formula	symmetry	case	method	remark	result
Rb<sub>2</sub>Ag<sub>2</sub>CdHgSe<sub>4</sub>	C222, No. 21	-	PET-MAD-S 1.6 (machine-learned potential)	-	formation enthalpy -0.71 eV/atom
FrAgSnCl4F2	C2	-	GGA-PBEsol	-	calculated band-gap energy 2.08 eV
Sn<sub>3</sub>S<sub>4</sub>Se<sub>2</sub>	-	arsenic replacing selenium (As<sub>Se</sub>) in a sheet, 25% As	PBEsol+D3(BJ)	-	calculated HOMO-LUMO energy gap ΔE<sub>HL</sub> 0.000 eV
InSnSe3	P-1	-	GGA-PBEsol	-	lowest zone-centre optic mode frequency (negative when imaginary) 29.69 cm-1
LaCo<sub>2</sub>Ga<sub>5</sub>	Immm, No. 71	(010) surface plane, 17.1 Å film	r²SCAN	-	WF 4.12 eV
GeSi<sub>12</sub>C<sub>3</sub>	Cm, No. 8	boron replacing carbon (B<sub>C</sub>) (site 1 of 3), 1 in 6	r²SCAN	-	density of states within about 0.4 eV of the Fermi energy 0.081 states/eV per atom
Al<sub>4</sub>NP<sub>3</sub>	R3m, No. 160	(11-20) surface plane, 5.5 Å film	LDA	-	VBM depth below vacuum 5.59 eV
UPtGa	P-62m, No. 189	-	PBEsol+SOC	-	density of states within about 0.4 eV of the Fermi energy 1.688 states/eV per atom; largest atomic spin magnetic moment 1.583 μ_B; maximum absolute local orbital moment 1.943 μ_B
MgCd<sub>4</sub>S<sub>2</sub>Se<sub>3</sub>	Cm, No. 8	chlorine replacing sulfur (Cl<sub>S</sub>) (next to 4 Cd), 1 in 6	r²SCAN	doubtful	energy of substitution 0.67 eV
BaAuO2	P63/mmc	(11-20) surface, 4.2 Å film	r2SCAN+D3(BJ)	-	E<sub>surf</sub> 0.50 J/m²
K<sub>2</sub>Li<sub>2</sub>PbO<sub>4</sub>	C2/m, No. 12	-	r²SCAN	-	length of lattice vector a 12.14 angstrom; cell length b 3.378 angstrom; cell length c 6.301 angstrom
Ag<sub>2</sub>GeS<sub>2</sub>Te	Imm2, No. 44	(100) surface plane, 4.1 Å film	HSE06	-	mean nearest-neighbor separation 2.315 angstrom; separation of the film's two opposite outermost atomic planes 2.702 angstrom; min. internuclear distance 2.146 angstrom